[SCAN+rVV10] half-Heusler RuVSb, point defect Ir_Ru, 1 out of 8 (remark: doubtful: the moment doesn't fit the electron count, so bands are partly filled on this k-mesh): total spin moment ms of the cell = 0.777 μB, maximum local spin moment = 0.161 μB
[r2SCAN meta-GGA] InGa3Al3N7 in R3m, neutral Ga vacancy (site 1 of 3), 42-atom cell: total spin moment ms of the cell = 3 μB, maximum local spin moment = 0.607 μB